Relaxed structures from a DFT study of interstitial Li at the C core of the basal 30° Shockley partial in SiC (P63mc)

They can include metastable forms and reference structures, such as a clean host or a free molecule. Learned potentials proposed many of the starting structures, and made any amorphous part.

The defect in the dipole's cell (C448LiSi448, charge +1), relaxed in r2SCAN:
897
Lattice="19.1785 -20.1684 -0.681 18.2296 20.1684 0.7312 0 0 12.3107" pbc="T T T"
Si 17.146 0.313 0.036
Si 20.818 -2.199 0.135
C 15.389 -0.33 0.093
C 17.27 -17.957 0.191
Si 20.832 -17.332 0.194
C 20.887 -15.442 0.248
C 20.895 -5.353 0.243
Si 19.105 -4.729 0.231
C 19.05 -2.833 0.161
C 24.43 -2.8 0.186
Si 15.492 -2.219 0.197
Si 26.208 -2.137 0.197
C 15.552 -15.434 0.285
Si 19.112 -14.808 0.259
C 19.14 -12.913 0.29
C 24.5 -12.925 0.313
Si 15.584 -12.289 0.325
Si 20.924 -12.289 0.291
C 15.591 -10.403 0.326
C 20.931 -10.397 0.303
Si 17.368 -9.772 0.302
Si 22.713 -9.761 0.323
C 17.36 -7.878 0.285
C 22.705 -7.86 0.318
Si 15.582 -7.262 0.3
Si 20.918 -7.244 0.284
C 15.559 -5.374 0.274
Si 13.781 -4.759 0.313
Si 24.472 -4.695 0.279
C 13.736 -2.86 0.28
Si 10.23 -2.39 0.279
C 13.805 -12.903 0.364
C 10.256 -10.391 0.427
C 26.287 -10.402 0.384
Si 12.036 -9.777 0.376
C 12.031 -7.892 0.357
Si 10.251 -7.292 0.416
Si 26.284 -7.21 0.392
C 10.245 -5.412 0.418
C 26.279 -5.299 0.359
Si 28.069 -9.765 0.451
C 28.065 -7.855 0.477
Si 8.467 -4.803 0.49
Si 29.894 -4.698 0.543
C 8.472 -2.922 0.522
Si 8.601 0.283 0.541
C 31.672 -5.35 0.596
C 29.939 -2.801 0.603
Si 4.993 -2.224 0.646
C 3.218 -2.845 0.664
Si 31.752 -2.191 0.689
C 5.077 -0.328 0.745
C 31.88 -0.297 0.836
Si 3.322 0.313 0.775
Si 35.419 0.321 0.836
Si 30.142 0.344 0.91
C 3.425 2.202 0.872
Si 7.039 2.8 0.935
C 8.841 2.123 0.98
C 30.202 2.242 1.025
Si 33.738 2.845 0.961
C 7.088 4.69 0.994
Si 5.299 5.343 0.963
Si 7.11 7.864 1.04
Si 28.479 2.971 1.142
Si 10.698 5.303 1.121
Si 32.017 5.374 1.069
C 10.689 7.213 1.124
C 28.49 4.827 1.163
Si 26.71 5.419 1.241
C 26.708 7.297 1.232
Si 12.472 7.857 1.206
Si 28.487 7.902 1.172
C 12.464 9.755 1.216
Si 24.924 10.395 1.227
C 24.926 12.278 1.222
Si 12.471 12.925 1.248
C 24.997 2.252 1.316
C 12.498 4.688 1.26
C 23.181 4.753 1.323
Si 16.079 5.353 1.329
Si 21.404 5.372 1.343
C 16.052 7.247 1.284
C 21.383 7.264 1.31
Si 17.828 7.877 1.305
Si 23.153 7.895 1.284
C 17.817 9.766 1.292
C 23.148 9.775 1.265
Si 14.248 10.392 1.262
Si 19.595 10.399 1.292
C 14.252 12.292 1.282
C 19.602 12.292 1.299
Si 17.826 12.915 1.307
Si 23.155 12.905 1.268
C 17.851 14.805 1.338
C 23.171 14.79 1.299
Si 16.079 15.439 1.338
Si 21.406 15.429 1.335
Si 25.073 0.352 1.437
C 14.34 2.191 1.426
C 19.705 2.216 1.43
Si 12.531 2.797 1.357
Si 17.92 2.839 1.429
Si 23.223 2.864 1.372
C 17.865 4.727 1.36
C 16.131 17.334 1.399
Si 17.92 17.964 1.416
C 23.341 -0.297 1.527
Si 19.807 0.321 1.537
C 18.002 19.859 1.494
C 18.057 -0.321 1.578
Si 14.454 0.305 1.605
C 19.931 -17.959 1.719
Si 18.165 -17.328 1.738
C 16.39 -2.845 1.735
C 21.728 -2.822 1.696
Si 18.151 -2.21 1.689
Si 23.501 -2.181 1.69
C 12.638 -0.344 1.713
C 18.215 -15.439 1.793
Si 16.445 -14.806 1.823
Si 21.79 -14.814 1.796
C 21.818 -12.916 1.828
Si 18.251 -12.29 1.834
C 18.259 -10.401 1.84
Si 20.038 -9.767 1.838
C 14.692 -7.879 1.848
C 20.029 -7.871 1.825
Si 18.247 -7.253 1.817
C 18.223 -5.364 1.782
C 23.58 -5.334 1.82
Si 16.441 -4.74 1.795
Si 21.781 -4.717 1.776
C 27.206 -2.721 1.816
Si 12.832 -2.24 1.812
C 16.471 -12.913 1.854
Si 12.923 -12.277 1.914
Si 23.605 -12.291 1.85
C 12.927 -10.397 1.907
C 23.609 -10.395 1.869
Si 14.701 -9.772 1.867
Si 25.392 -9.758 1.913
C 25.386 -7.847 1.92
Si 12.911 -7.269 1.884
Si 23.596 -7.229 1.861
C 12.888 -5.374 1.869
Si 11.106 -4.768 1.943
Si 27.19 -4.653 1.904
C 11.047 -2.815 1.943
Li 10.376 -0.667 1.897
Si 9.363 -9.778 1.974
C 9.361 -7.899 1.962
Si 7.585 -7.284 2.022
Si 28.964 -7.222 2.034
C 7.594 -5.405 2.044
C 28.974 -5.317 2.051
Si 5.832 -4.755 2.103
Si 7.661 -2.272 2.112
Si 29.051 -2.159 2.144
Si 32.58 -4.721 2.159
C 5.876 -2.857 2.16
C 32.631 -2.825 2.227
Si 2.344 -2.209 2.214
C 7.854 -0.372 2.181
Si 34.43 -2.201 2.265
C 2.42 -0.314 2.291
Si 0.665 0.319 2.314
Si 6.023 0.289 2.273
Si 27.635 0.55 2.347
C 34.521 -0.305 2.364
Si 32.761 0.33 2.401
C 6.128 2.173 2.442
Si 4.34 2.821 2.428
C 29.274 -0.293 2.454
C 32.845 2.22 2.495
C 4.395 4.713 2.486
Si 9.781 2.737 2.624
Si 31.092 2.861 2.566
C 9.792 4.647 2.624
C 31.125 4.75 2.614
Si 7.998 5.314 2.558
C 8.007 7.223 2.584
C 27.619 2.369 2.705
Si 29.37 5.417 2.694
C 29.376 7.296 2.703
Si 9.791 7.854 2.652
C 9.786 9.757 2.679
Si 11.568 10.395 2.746
Si 25.851 2.917 2.825
C 25.827 4.791 2.798
Si 13.398 5.337 2.801
Si 24.054 5.396 2.845
C 13.375 7.234 2.761
C 24.042 7.282 2.821
Si 15.155 7.869 2.811
Si 20.493 7.884 2.846
Si 25.817 7.901 2.777
C 15.143 9.76 2.807
C 20.485 9.77 2.829
C 25.814 9.777 2.758
Si 16.925 10.396 2.829
Si 22.26 10.401 2.809
C 11.568 12.301 2.772
C 16.931 12.292 2.842
C 22.266 12.29 2.81
Si 15.151 12.917 2.83
Si 20.493 12.914 2.838
C 11.619 2.153 2.909
C 22.355 2.23 2.931
C 15.191 4.715 2.869
C 20.527 4.736 2.894
Si 18.746 5.362 2.891
C 18.72 7.256 2.851
C 15.177 14.808 2.861
C 20.515 14.801 2.869
Si 18.746 15.436 2.886
C 18.794 17.33 2.944
C 26.053 -0.247 2.99
Si 22.446 0.335 3.047
C 17.037 2.207 2.978
Si 15.244 2.829 2.954
Si 20.577 2.848 2.954
C 15.399 -0.333 3.137
C 20.698 -0.311 3.094
Si 17.152 0.312 3.091
C 19.048 -2.833 3.241
Si 20.815 -2.199 3.215
C 17.27 -17.957 3.268
Si 20.834 -17.332 3.27
C 20.888 -15.443 3.325
Si 19.112 -14.809 3.336
C 15.56 -5.375 3.348
C 20.894 -5.353 3.322
Si 19.104 -4.729 3.309
C 13.737 -2.865 3.337
C 24.447 -2.787 3.262
Si 15.493 -2.222 3.262
Si 26.236 -2.117 3.281
C 15.553 -15.434 3.362
C 13.806 -12.903 3.441
C 19.141 -12.913 3.368
C 24.499 -12.923 3.391
Si 15.585 -12.289 3.401
Si 20.924 -12.289 3.368
C 15.592 -10.403 3.4
C 20.931 -10.398 3.38
Si 17.369 -9.773 3.379
Si 22.713 -9.762 3.401
C 12.032 -7.892 3.434
C 17.361 -7.879 3.361
C 22.704 -7.862 3.395
Si 15.582 -7.263 3.377
Si 20.917 -7.244 3.363
C 26.281 -5.299 3.435
Si 13.782 -4.762 3.387
Si 24.478 -4.689 3.356
Si 11.874 0.311 3.368
C 10.256 -10.39 3.505
C 26.287 -10.402 3.462
Si 12.036 -9.777 3.452
Si 28.069 -9.765 3.528
Si 10.251 -7.293 3.486
Si 26.284 -7.21 3.469
C 10.245 -5.414 3.494
C 28.066 -7.855 3.554
Si 8.467 -4.804 3.586
Si 29.892 -4.699 3.626
C 8.466 -2.926 3.65
Si 10.221 -2.368 3.642
C 31.671 -5.35 3.674
C 3.22 -2.845 3.735
C 29.935 -2.803 3.693
Si 4.996 -2.223 3.718
Si 31.747 -2.186 3.774
C 5.088 -0.328 3.787
Si 3.327 0.312 3.831
C 31.86 -0.293 3.932
Si 8.593 0.274 3.853
Si 35.421 0.322 3.914
C 3.429 2.201 3.946
Si 30.101 0.352 4.005
Si 7.033 2.807 4.023
Si 33.739 2.846 4.038
Si 5.298 5.345 4.042
C 10.235 -0.511 4.138
C 8.816 2.14 4.087
C 30.204 2.24 4.109
C 7.083 4.696 4.074
Si 32.018 5.374 4.146
Si 7.109 7.863 4.118
Si 28.474 2.927 4.229
C 28.485 4.803 4.245
Si 10.7 5.304 4.199
C 10.69 7.214 4.2
C 12.505 4.7 4.335
Si 26.712 5.414 4.319
C 26.709 7.294 4.309
Si 12.473 7.857 4.284
Si 28.486 7.904 4.25
C 12.464 9.755 4.294
C 23.148 9.776 4.343
Si 14.248 10.392 4.339
Si 24.924 10.396 4.304
C 24.927 12.28 4.299
Si 12.471 12.925 4.326
Si 23.155 12.906 4.344
C 24.997 2.261 4.39
Si 12.548 2.821 4.441
Si 23.224 2.866 4.447
C 17.864 4.726 4.438
C 23.181 4.754 4.4
Si 16.078 5.352 4.408
Si 21.405 5.373 4.42
C 16.051 7.247 4.363
C 21.383 7.265 4.387
Si 17.828 7.877 4.383
Si 23.153 7.895 4.361
C 17.817 9.766 4.37
Si 19.595 10.399 4.37
C 14.252 12.292 4.359
C 19.602 12.292 4.377
Si 17.826 12.915 4.385
C 17.851 14.805 4.416
C 23.172 14.791 4.372
Si 16.079 15.439 4.415
Si 21.406 15.43 4.41
Si 25.112 0.37 4.498
C 14.36 2.195 4.5
C 19.703 2.215 4.508
Si 17.918 2.837 4.508
C 16.132 17.334 4.476
Si 17.92 17.964 4.493
C 23.362 -0.289 4.588
Si 19.798 0.32 4.616
C 18.003 19.859 4.572
C 18.04 -0.32 4.658
Si 14.559 0.304 4.68
C 19.934 -17.96 4.796
Si 18.166 -17.33 4.815
C 16.381 -2.842 4.814
C 21.732 -2.819 4.771
Si 18.144 -2.209 4.766
Si 23.505 -2.174 4.762
C 12.871 -0.366 4.789
C 18.216 -15.44 4.87
Si 16.445 -14.806 4.901
Si 21.788 -14.81 4.875
C 16.47 -12.912 4.932
C 21.817 -12.913 4.906
Si 18.251 -12.29 4.912
Si 23.605 -12.292 4.928
C 18.258 -10.401 4.917
C 23.609 -10.396 4.947
Si 14.707 -9.779 4.945
Si 20.037 -9.768 4.916
C 14.705 -7.894 4.925
C 20.028 -7.871 4.903
Si 18.246 -7.253 4.895
Si 23.597 -7.229 4.937
C 12.929 -5.421 4.947
C 18.221 -5.363 4.86
C 23.581 -5.334 4.894
Si 16.437 -4.739 4.873
Si 21.784 -4.716 4.852
C 27.196 -2.731 4.897
Si 12.883 -2.266 4.893
Si 12.924 -12.276 4.991
C 12.928 -10.397 4.984
Si 25.393 -9.758 4.991
C 9.363 -7.892 5.04
C 25.387 -7.846 4.997
Si 12.931 -7.292 4.963
Si 11.157 -4.853 5.025
Si 27.187 -4.657 4.982
C 11.178 -3.019 5.039
Si 9.364 -9.775 5.053
Si 7.584 -7.284 5.101
Si 28.964 -7.224 5.112
C 7.586 -5.41 5.126
C 28.972 -5.321 5.129
Si 5.823 -4.76 5.183
Si 32.581 -4.722 5.236
C 5.84 -2.872 5.241
Si 7.593 -2.257 5.202
Si 29.021 -2.147 5.223
C 32.636 -2.827 5.302
Si 2.351 -2.209 5.291
Si 34.432 -2.2 5.342
C 7.617 -0.361 5.291
C 2.439 -0.314 5.366
C 34.527 -0.306 5.439
Si 0.673 0.318 5.391
Si 5.927 0.304 5.365
C 29.161 -0.262 5.515
Si 32.773 0.331 5.47
C 6.102 2.188 5.523
Si 4.331 2.833 5.508
C 32.848 2.221 5.572
Si 31.096 2.863 5.64
C 4.388 4.721 5.564
Si 8.001 5.314 5.636
Si 9.802 2.748 5.691
C 9.798 4.655 5.702
C 31.126 4.752 5.691
C 8.008 7.223 5.662
Si 9.792 7.853 5.731
C 27.59 2.372 5.778
Si 29.371 5.419 5.763
C 13.374 7.233 5.841
C 29.377 7.296 5.777
C 9.786 9.756 5.757
C 25.815 9.778 5.835
Si 11.568 10.395 5.823
C 11.568 12.301 5.85
C 10.251 -0.517 5.897
Si 25.837 2.928 5.9
C 25.821 4.798 5.877
Si 13.397 5.335 5.886
Si 24.051 5.399 5.923
C 18.721 7.256 5.928
C 24.041 7.284 5.898
Si 15.155 7.869 5.89
Si 20.494 7.884 5.924
Si 25.817 7.902 5.854
C 15.143 9.76 5.885
C 20.485 9.77 5.907
Si 16.925 10.395 5.907
Si 22.261 10.401 5.887
C 16.931 12.291 5.919
C 22.267 12.291 5.887
Si 15.151 12.916 5.908
Si 20.493 12.914 5.916
C 15.178 14.807 5.939
C 20.516 14.802 5.946
C 25.946 -0.285 6.047
C 11.64 2.157 5.96
C 22.359 2.23 6.008
Si 15.242 2.829 6.037
Si 20.579 2.847 6.031
C 15.19 4.716 5.951
C 20.528 4.736 5.971
Si 18.747 5.362 5.969
Si 18.747 15.436 5.964
C 18.797 17.331 6.021
Si 22.458 0.335 6.115
Si 27.589 0.554 6.141
C 17.037 2.207 6.061
C 20.706 -0.311 6.167
Si 11.872 0.271 6.223
Si 17.154 0.313 6.193
C 17.269 -17.957 6.346
Si 20.832 -17.332 6.349
C 19.05 -2.833 6.316
C 24.43 -2.8 6.341
Si 20.818 -2.199 6.29
C 15.404 -0.33 6.254
C 15.552 -15.434 6.44
C 20.887 -15.442 6.403
Si 19.112 -14.808 6.414
C 19.14 -12.913 6.446
Si 20.924 -12.289 6.446
C 17.361 -7.879 6.441
Si 20.918 -7.244 6.439
C 15.563 -5.376 6.429
C 20.896 -5.353 6.398
Si 19.106 -4.729 6.386
Si 24.472 -4.695 6.434
C 13.746 -2.864 6.438
Si 15.498 -2.22 6.355
Si 26.207 -2.137 6.352
C 13.805 -12.904 6.519
C 24.501 -12.926 6.469
Si 15.584 -12.289 6.48
C 15.592 -10.404 6.481
C 20.931 -10.398 6.458
C 26.287 -10.402 6.539
Si 12.036 -9.778 6.531
Si 17.369 -9.773 6.458
Si 22.713 -9.761 6.479
C 12.032 -7.894 6.513
C 22.705 -7.86 6.473
Si 15.583 -7.263 6.455
Si 26.283 -7.21 6.547
C 26.279 -5.299 6.514
Si 13.785 -4.761 6.471
Si 10.247 -2.321 6.5
C 10.256 -10.392 6.582
Si 28.069 -9.766 6.606
C 28.065 -7.855 6.632
Si 10.251 -7.293 6.574
C 10.247 -5.418 6.578
Si 8.476 -4.791 6.651
Si 29.894 -4.698 6.698
C 8.486 -2.909 6.689
Si 8.666 0.252 6.744
C 31.672 -5.35 6.751
C 3.217 -2.845 6.819
C 29.939 -2.801 6.759
Si 4.992 -2.223 6.804
Si 31.752 -2.191 6.844
C 5.074 -0.328 6.899
Si 3.322 0.313 6.929
C 31.88 -0.297 6.991
Si 35.419 0.321 6.991
C 3.425 2.202 7.027
Si 30.142 0.344 7.065
C 8.848 2.115 7.143
Si 7.048 2.791 7.092
Si 33.738 2.845 7.116
Si 5.301 5.34 7.119
C 30.202 2.242 7.18
C 7.09 4.685 7.15
Si 32.017 5.374 7.224
Si 7.11 7.863 7.195
Si 28.479 2.971 7.297
C 28.49 4.827 7.318
Si 10.699 5.302 7.279
C 10.69 7.214 7.279
Si 28.487 7.902 7.327
C 12.498 4.686 7.416
Si 26.709 5.419 7.396
C 16.052 7.248 7.44
C 26.708 7.297 7.387
Si 12.472 7.858 7.363
Si 23.153 7.895 7.44
C 12.464 9.756 7.372
C 17.817 9.766 7.448
C 23.148 9.775 7.421
Si 14.248 10.392 7.417
Si 19.595 10.399 7.447
Si 24.924 10.395 7.383
C 14.252 12.292 7.437
C 24.926 12.278 7.378
Si 12.471 12.925 7.403
Si 23.155 12.905 7.424
C 24.997 2.252 7.471
Si 12.529 2.793 7.515
Si 23.223 2.864 7.528
C 17.866 4.727 7.516
C 23.181 4.753 7.478
Si 16.08 5.353 7.486
Si 21.404 5.372 7.499
C 21.383 7.264 7.465
Si 17.829 7.878 7.46
C 19.602 12.292 7.454
Si 17.825 12.915 7.463
C 17.851 14.805 7.493
C 23.171 14.79 7.454
Si 16.079 15.439 7.493
Si 21.405 15.429 7.491
Si 25.073 0.352 7.593
C 14.342 2.191 7.582
C 19.706 2.216 7.585
Si 17.921 2.839 7.585
C 16.131 17.334 7.554
Si 17.919 17.964 7.57
C 18.002 19.859 7.648
C 18.062 -0.321 7.735
C 23.341 -0.297 7.683
Si 19.81 0.321 7.693
Si 18.154 -2.21 7.845
Si 23.5 -2.181 7.845
Si 14.459 0.302 7.763
C 19.93 -17.959 7.874
Si 18.165 -17.328 7.893
C 18.215 -15.439 7.948
C 18.225 -5.365 7.937
Si 21.781 -4.717 7.932
C 16.395 -2.847 7.892
C 21.728 -2.822 7.852
C 12.664 -0.353 7.86
Si 16.445 -14.806 7.979
Si 21.79 -14.814 7.952
C 16.471 -12.913 8.01
C 21.818 -12.915 7.983
Si 18.251 -12.29 7.989
Si 23.605 -12.292 8.005
C 18.259 -10.401 7.995
C 23.609 -10.396 8.024
Si 14.702 -9.774 8.022
Si 20.038 -9.768 7.994
C 14.694 -7.881 8.003
C 20.03 -7.871 7.98
Si 12.913 -7.271 8.039
Si 18.248 -7.254 7.973
Si 23.596 -7.229 8.016
C 12.893 -5.38 8.024
C 23.58 -5.334 7.975
Si 16.444 -4.741 7.95
C 27.205 -2.721 7.971
Si 12.832 -2.236 7.967
Si 12.923 -12.277 8.069
C 12.927 -10.398 8.062
Si 9.362 -9.78 8.13
Si 25.392 -9.758 8.069
C 9.359 -7.902 8.116
C 25.386 -7.847 8.075
Si 11.113 -4.766 8.099
Si 27.19 -4.653 8.059
C 11.068 -2.832 8.105
Si 7.586 -7.282 8.176
Si 28.964 -7.222 8.189
C 7.595 -5.403 8.198
C 28.974 -5.317 8.206
Si 5.833 -4.754 8.258
Si 32.58 -4.721 8.314
C 5.873 -2.857 8.316
Si 7.659 -2.263 8.268
Si 29.051 -2.159 8.299
C 7.828 -0.37 8.343
C 32.631 -2.824 8.382
Si 2.342 -2.209 8.368
Si 34.43 -2.2 8.421
C 2.417 -0.314 8.444
Si 6.02 0.289 8.427
C 34.521 -0.305 8.519
Si 0.663 0.319 8.469
Si 27.635 0.55 8.503
C 29.274 -0.293 8.61
Si 32.761 0.33 8.556
C 6.125 2.174 8.597
Si 4.34 2.822 8.583
C 4.394 4.713 8.642
C 32.845 2.22 8.65
Si 31.092 2.861 8.721
Si 7.999 5.313 8.713
C 8.007 7.223 8.739
Si 9.781 2.732 8.773
C 9.791 4.647 8.78
C 31.125 4.75 8.77
Si 29.37 5.417 8.849
Si 9.791 7.854 8.808
C 9.786 9.757 8.835
C 27.619 2.369 8.86
C 13.375 7.233 8.917
C 29.376 7.295 8.859
Si 25.817 7.9 8.932
C 25.814 9.775 8.913
Si 11.568 10.395 8.901
C 11.568 12.302 8.927
Si 25.851 2.917 8.98
C 15.191 4.715 9.025
C 25.827 4.791 8.953
Si 13.398 5.334 8.957
Si 18.747 5.362 9.047
Si 24.054 5.396 9.001
C 18.72 7.256 9.006
C 24.042 7.281 8.976
Si 15.155 7.869 8.967
Si 20.493 7.884 9.002
C 15.143 9.76 8.962
C 20.484 9.77 8.985
Si 16.925 10.396 8.984
Si 22.26 10.4 8.964
C 16.931 12.292 8.997
C 22.265 12.289 8.965
Si 15.151 12.917 8.985
Si 20.492 12.913 8.993
C 15.177 14.808 9.017
C 20.514 14.801 9.023
Si 18.745 15.435 9.042
C 26.053 -0.247 9.146
C 11.607 2.137 9.055
C 17.038 2.206 9.133
C 22.355 2.23 9.087
Si 15.243 2.828 9.109
Si 20.578 2.848 9.11
C 20.527 4.736 9.05
C 18.792 17.33 9.099
Si 17.154 0.312 9.248
Si 22.446 0.335 9.203
C 15.405 -0.334 9.292
C 20.699 -0.311 9.251
C 17.269 -17.956 9.423
Si 20.833 -17.332 9.425
C 19.049 -2.834 9.398
C 24.447 -2.787 9.417
Si 15.496 -2.223 9.417
Si 20.815 -2.199 9.371
Si 26.236 -2.117 9.436
C 15.553 -15.434 9.517
C 20.887 -15.442 9.481
Si 19.112 -14.809 9.492
C 19.14 -12.913 9.523
C 24.499 -12.922 9.546
Si 20.924 -12.289 9.524
C 20.931 -10.398 9.535
Si 17.369 -9.773 9.535
C 17.361 -7.879 9.517
Si 15.584 -7.264 9.532
Si 20.917 -7.244 9.518
C 15.563 -5.376 9.503
C 20.895 -5.353 9.478
Si 13.786 -4.762 9.54
Si 19.105 -4.729 9.465
Si 24.478 -4.689 9.511
C 13.745 -2.868 9.49
Si 11.794 0.26 9.452
C 13.806 -12.904 9.597
Si 15.585 -12.289 9.556
C 15.592 -10.404 9.555
C 26.287 -10.402 9.617
Si 12.036 -9.778 9.607
Si 22.713 -9.762 9.556
C 12.032 -7.894 9.589
C 22.704 -7.862 9.551
Si 10.251 -7.296 9.639
Si 26.284 -7.21 9.624
C 10.244 -5.422 9.644
C 26.281 -5.299 9.59
C 10.255 -10.39 9.66
Si 28.069 -9.765 9.683
C 28.066 -7.854 9.709
Si 8.472 -4.798 9.736
Si 10.225 -2.32 9.74
C 31.671 -5.35 9.83
Si 29.892 -4.699 9.781
C 8.472 -2.92 9.796
C 29.935 -2.803 9.849
C 3.216 -2.845 9.889
Si 4.99 -2.223 9.869
Si 31.747 -2.186 9.929
C 5.076 -0.328 9.939
Si 3.321 0.313 9.984
Si 8.591 0.266 9.981
C 31.86 -0.293 10.087
Si 35.421 0.322 10.07
C 3.426 2.202 10.101
Si 30.101 0.352 10.16
C 8.81 2.139 10.237
Si 7.032 2.807 10.174
Si 33.739 2.846 10.193
C 7.081 4.696 10.229
Si 5.297 5.346 10.197
C 10.215 -0.509 10.319
C 30.204 2.24 10.264
Si 32.018 5.374 10.302
Si 7.109 7.864 10.272
Si 28.474 2.927 10.384
C 28.486 4.803 10.4
Si 10.7 5.303 10.35
C 10.69 7.214 10.355
Si 12.473 7.857 10.439
Si 28.486 7.904 10.406
C 12.464 9.755 10.449
C 24.997 2.261 10.545
C 12.503 4.692 10.486
Si 26.712 5.413 10.474
C 16.051 7.246 10.518
C 21.383 7.265 10.543
C 26.709 7.294 10.465
Si 17.828 7.877 10.538
Si 23.153 7.895 10.517
C 17.817 9.766 10.526
C 23.148 9.775 10.498
Si 14.248 10.392 10.495
Si 19.595 10.399 10.525
Si 24.924 10.396 10.459
C 14.252 12.292 10.515
C 19.602 12.292 10.532
C 24.926 12.279 10.453
Si 12.471 12.925 10.481
Si 17.826 12.915 10.541
Si 23.155 12.905 10.499
C 23.17 14.79 10.526
Si 12.54 2.805 10.58
Si 23.224 2.865 10.603
C 17.864 4.725 10.594
C 23.181 4.754 10.555
Si 16.078 5.351 10.563
Si 21.405 5.373 10.576
C 17.851 14.805 10.572
Si 16.079 15.439 10.571
Si 21.405 15.429 10.565
C 16.132 17.334 10.632
Si 17.92 17.964 10.649
C 23.362 -0.289 10.743
Si 25.113 0.369 10.653
C 14.356 2.192 10.653
C 19.703 2.215 10.664
Si 17.917 2.837 10.663
C 18.003 19.859 10.728
C 18.039 -0.32 10.815
Si 14.542 0.301 10.82
Si 19.798 0.32 10.772
C 21.733 -2.82 10.927
Si 18.144 -2.209 10.923
Si 23.506 -2.174 10.918
C 12.849 -0.369 10.906
C 19.933 -17.96 10.952
Si 18.166 -17.329 10.971
C 18.215 -15.44 11.026
Si 21.787 -14.809 11.03
C 18.22 -5.363 11.015
C 23.581 -5.334 11.049
Si 16.437 -4.739 11.028
Si 21.784 -4.716 11.008
C 16.38 -2.842 10.971
Si 12.88 -2.265 11.034
Si 16.445 -14.806 11.057
C 16.47 -12.912 11.088
C 21.816 -12.913 11.061
Si 12.924 -12.276 11.146
Si 18.251 -12.29 11.067
Si 23.604 -12.291 11.083
C 12.928 -10.397 11.14
C 18.258 -10.401 11.073
C 23.609 -10.395 11.102
Si 14.707 -9.779 11.1
Si 20.037 -9.768 11.071
Si 25.392 -9.758 11.146
C 14.705 -7.894 11.081
C 20.028 -7.871 11.058
Si 12.931 -7.292 11.116
Si 18.246 -7.253 11.05
Si 23.597 -7.229 11.092
C 12.928 -5.422 11.1
Si 27.187 -4.657 11.137
C 27.196 -2.731 11.052
Si 9.364 -9.775 11.208
C 9.363 -7.892 11.195
C 25.387 -7.846 11.153
Si 11.156 -4.856 11.164
C 11.174 -3.022 11.151
Si 7.584 -7.286 11.254
Si 28.964 -7.224 11.267
C 7.584 -5.411 11.275
C 28.972 -5.321 11.285
Si 5.821 -4.761 11.335
Si 7.587 -2.26 11.341
Si 32.581 -4.722 11.391
C 5.836 -2.872 11.392
Si 2.351 -2.209 11.446
Si 29.021 -2.147 11.378
C 7.598 -0.362 11.423
C 32.636 -2.827 11.458
Si 34.432 -2.201 11.497
C 2.438 -0.314 11.523
Si 0.673 0.318 11.547
Si 5.911 0.306 11.511
C 34.527 -0.306 11.595
Si 32.773 0.331 11.625
C 29.161 -0.262 11.671
C 6.098 2.189 11.677
C 32.848 2.221 11.728
Si 4.327 2.835 11.662
C 4.387 4.722 11.719
Si 9.796 2.753 11.835
Si 31.096 2.863 11.795
C 31.126 4.752 11.846
Si 8 5.316 11.789
C 8.007 7.224 11.817
C 27.59 2.372 11.934
C 9.796 4.657 11.856
Si 29.371 5.419 11.919
C 29.377 7.297 11.933
Si 9.792 7.853 11.885
C 9.786 9.756 11.912
C 25.821 4.798 12.033
Si 13.395 5.332 12.036
C 13.373 7.231 11.995
Si 15.154 7.868 12.045
Si 25.817 7.902 12.009
C 15.143 9.76 12.04
C 25.815 9.778 11.99
Si 11.568 10.395 11.978
Si 22.261 10.401 12.042
C 11.568 12.301 12.005
C 22.267 12.291 12.043
C 10.236 -0.528 12.071
C 11.635 2.16 12.112
Si 25.837 2.928 12.055
C 15.189 4.714 12.106
C 20.528 4.736 12.127
Si 18.747 5.362 12.124
Si 24.051 5.4 12.078
C 18.721 7.256 12.084
C 24.041 7.284 12.054
Si 20.494 7.884 12.079
C 20.485 9.77 12.062
Si 16.925 10.395 12.062
C 16.931 12.291 12.075
Si 15.151 12.916 12.063
Si 20.493 12.914 12.071
C 15.178 14.807 12.094
C 20.516 14.802 12.101
Si 18.747 15.436 12.119
C 25.946 -0.285 12.202
C 17.034 2.206 12.215
C 22.359 2.23 12.163
Si 15.239 2.827 12.188
Si 20.579 2.847 12.186
C 18.797 17.331 12.177
C 20.706 -0.311 12.323
Si 11.879 0.286 12.332
Si 22.457 0.335 12.27
Si 27.589 0.554 12.297
